{"compound": "Cd3SSeTe", "space_group": "P63mc", "system": "O_S center, on 1 of 6 sublattice sites", "method": "MACE-MPA-0 (machine-learned potential)", "ΔE_sub [eV]": -0.30}
{"compound": "SiBiSe3", "space_group": "R-3", "system": "In_Si center, on 1 of 6 sublattice sites", "method": "DFT-LDA", "remark": "doubtful: it includes the strain energy of another functional's geometry", "ΔE_sub [eV]": 0.78}
{"compound": "LaCu4Ga6", "space_group": "P-6m2", "system": "Cd_Ga center (12-fold site), on 1 of 18 sublattice sites", "method": "PET-OMat-S (machine-learned potential)", "ΔE_sub [eV]": 0.40}
{"compound": "NbMo2ReTe8", "space_group": "Pmm2", "system": "Bi substituting for Te (site 4 of 4), 1 in 32", "method": "r²SCAN-L", "remark": "doubtful: it includes the strain energy of another functional's geometry", "ΔE_sub [eV]": 1.53}
{"compound": "YNbN2", "space_group": "P63/mmc", "system": "Ta_Nb center, on 1 of 8 sublattice sites", "method": "HSE", "remark": "doubtful: it includes the strain energy of another functional's geometry", "ΔE_sub [eV]": -0.01}
{"compound": "UOTe", "space_group": "P4/nmm", "system": "S_O center, on 1 of 8 sublattice sites", "method": "GGA-PBEsol", "ΔE_sub [eV]": 4.06}
{"compound": "BaSr2Ca3", "space_group": "P4/mmm", "system": "Mg_Sr center, on 1 of 8 sublattice sites", "method": "r²SCAN+SOC", "remark": "doubtful: it includes the strain energy of another functional's geometry", "ΔE_sub [eV]": 0.08}
{"compound": "YSc2Pd4Zn", "space_group": "R-3m", "system": "Lu_Y center, on 1 of 4 sublattice sites", "method": "BEEF-vdW", "remark": "doubtful: it includes the strain energy of another functional's geometry", "ΔE_sub [eV]": -0.11}
{"compound": "In7AlP2Sb6", "space_group": "Pm", "system": "Sn_P center (next to 4 In), on 1 of 4 sublattice sites", "method": "r²SCAN", "ΔE_sub [eV]": 0.80}
{"compound": "Sc4BiAs2", "space_group": "P21/m", "system": "Pb_Bi center, on 1 of 4 sublattice sites", "method": "HSE", "ΔE_sub [eV]": 0.60}
{"compound": "C14 Laves phase TaCo2", "system": "Zr_Co center (site 1 of 2), on 1 of 24 sublattice sites", "method": "HSE", "remark": "doubtful: it includes the strain energy of another functional's geometry", "ΔE_sub [eV]": 0.12}
{"compound": "NbW3S5Te3", "space_group": "P3m1", "system": "N_S center (site 3 of 5), on 1 of 15 sublattice sites", "method": "r²SCAN+D3(BJ)-ATM+SOC", "ΔE_sub [eV]": 1.90}